Computed values

AlB2-type HfB2 (P6/mmm) (+2.4% biaxial strain in the (0001) plane) was studied in MACE-MPA-0 (machine-learned potential), where its E(ε) − E(0) equals 19.41 meV/atom and its half-trace of the in-plane stress tensor (compression negative) equals 12.89 GPa.
VTa3N4O4 (Cm) (uniaxial strain ε = -3% along [010]) was studied in RPBE, where its E(ε) − E(0) equals 9.299 meV/atom and its uniaxial stress σ (positive in tension) equals -7.199 GPa.